{"compound": "the aqueous cleavage of the Si-H bond of Si(SiH3)3-H (a cluster model of silicon) by F⁻", "system": "no further explicit waters, etchant at 1 mol/L, associative path", "method": "LC-ωPBE-D3(BJ)/SMD//B3LYP-D4", "remark": "this method missed its lab check; the vibrations don't confirm a saddle; with so few waters the separated reactants lie too high, so the etchant seems too reactive", "activation free energy from the separated reactants to the first transition state (Si–F bond formation) at 25 °C [kJ/mol]": 16.8}